First-principles data

* Sn$_5$Pd$_3$Sr$_2$ (Ibam): r²SCAN shortest Pd–Sn bond length 2.64 angstrom, shortest Sr–Sn bond length 3.28 angstrom
* MnAs$_2$ (C2/m): r²SCAN shortest Mn–As bond length 2.54 angstrom